According to LDA, CsKNaP (P$\bar{3}$m1) has a formation energy from the elements of -0.4 eV/atom.
At the r²SCAN+rVV10 level, Ge$_{2}$HfNi$_{2}$ (I4/mmm) shows a formation energy from the elements of -0.5 eV/atom.
At the LAK level, AlNb$_{6}$Sn (Pm$\bar{3}$) shows a formation energy from the elements of -0.2 eV/atom.
According to HSE06, Co$_{3}$VZr$_{2}$ (R$\bar{3}$m) has a formation energy from the elements of 0.0 eV/atom.
According to r²SCAN, NbRu$_{4}$Ta$_{3}$ (I4/mmm) has a formation energy from the elements of -0.3 eV/atom.
At the r²SCAN level, N$_{2}$TiZr (P$\bar{3}$m1) shows a formation energy from the elements of -1.9 eV/atom.
According to r²SCAN+rVV10+SOC, F$_{6}$InZn (R$\bar{3}$) (remark: doubtful: it includes the strain energy of another functional's geometry) has a formation energy from the elements of -2.3 eV/atom.
At the WC level, Au$_{2}$Ni$_{3}$Zn$_{3}$ (P$\bar{4}$m2) (remark: doubtful: it includes the strain energy of another functional's geometry) shows a formation energy from the elements of -0.2 eV/atom.
At the HSE06 level, NbCo5 (Cmmm) (remark: doubtful: it includes the strain energy of another functional's geometry) shows a formation energy from the elements of 0.0 eV/atom.
According to r²SCAN+D3(BJ), a sheet of scandium sesquiselenide (Sc$_{2}$Se$_{3}$) (R$\bar{3}$m) (1-layer-thick film) has a formation energy from the elements of -1.9 eV/atom.
According to LDA, SrTaF7 (P21/m) (remark: doubtful: it includes the strain energy of another functional's geometry) has a formation energy from the elements of -3.8 eV/atom.
At the r²SCAN level, Fe$_{8}$Pt (I4/mmm) (remark: doubtful: it includes the strain energy of another functional's geometry) shows a formation energy from the elements of -0.1 eV/atom.
According to r²SCAN+D3(BJ)-ATM, Ca$_{3}$SrZn$_{2}$ (P4/mmm) (remark: doubtful: it includes the strain energy of another functional's geometry) has a formation energy from the elements of -0.1 eV/atom.
According to SevenNet-l3i5 (machine-learned potential), Pb$_{4}$SnTe$_{5}$ (Immm) has a formation energy from the elements of -0.4 eV/atom.
According to MACE-MPA-0 (machine-learned potential), Al$_{3}$AsBGa$_{2}$Sb$_{5}$ (Cm) has a formation energy from the elements of 0.0 eV/atom.
According to r²SCAN+rVV10, Ge$_{2}$S$_{5}$SeTe (Cm) has a formation energy from the elements of -0.2 eV/atom.
According to MS-B86bl, Nb$_{6}$S$_{3}$Se (Amm2) (remark: doubtful: it includes the strain energy of another functional's geometry) has a formation energy from the elements of -0.7 eV/atom.
At the RPA@r²SCAN level, Be$_{7}$C$_{4}$Mg (P$\bar{4}$3m) shows a formation energy from the elements of -0.1 eV/atom.
At the r²SCAN level, O$_{6}$SnSr$_{2}$Ti (Fm$\bar{3}$m) shows a formation energy from the elements of -3.0 eV/atom.
According to revTPSS, HfMn$_{3}$NbTi (I4/mmm) (remark: doubtful: it includes the strain energy of another functional's geometry) has a formation energy from the elements of -0.2 eV/atom.
According to SevenNet-0 (machine-learned potential), EuKO$_{3}$Pd (C2/m) has a formation energy from the elements of -1.7 eV/atom.
At the rVV10 level, a sheet of CoITe (C2/m) (1-layer-thick film) shows a formation energy from the elements of -0.2 eV/atom.
At the PET-OMAD-S (machine-learned potential) level, LaZrNbN3 (P21/m) shows a formation energy from the elements of -1.5 eV/atom.
At the r²SCAN level, Pb2CdSeTe2 (P3m1) shows a formation energy from the elements of -0.5 eV/atom.
According to MACE-MPA-0 (machine-learned potential), Ti3Pt2PdZn2Al (Amm2) has a formation energy from the elements of -0.7 eV/atom.
According to BEEF-vdW, BaCaCoN$_{2}$ (C2/m) (remark: doubtful: it includes the strain energy of another functional's geometry) has a formation energy from the elements of -0.5 eV/atom.
At the optPBE-vdW level, BaCuAs (I41md) (remark: doubtful: it includes the strain energy of another functional's geometry) shows a formation energy from the elements of -0.8 eV/atom.
According to r²SCAN, AgCuGa$_{2}$Se$_{2}$Te$_{2}$ (C2) has a formation energy from the elements of -0.4 eV/atom.
At the BEEF-vdW level, CoIn$_{2}$Zr$_{6}$ (P$\bar{6}$2m) shows a formation energy from the elements of -0.2 eV/atom.
According to mBEEF, La$_{2}$Pd$_{2}$Te (P4/mbm) (remark: doubtful: it includes the strain energy of another functional's geometry) has a formation energy from the elements of -1.2 eV/atom.
At the MS0 level, CdMg$_{2}$S$_{2}$Se (Cmc2$_{1}$) (remark: doubtful: it includes the strain energy of another functional's geometry) shows a formation energy from the elements of -1.3 eV/atom.
According to vdW-DF3-opt2, GeIr$_{2}$LaSi (I4mm) (remark: doubtful: it includes the strain energy of another functional's geometry) has a formation energy from the elements of -0.9 eV/atom.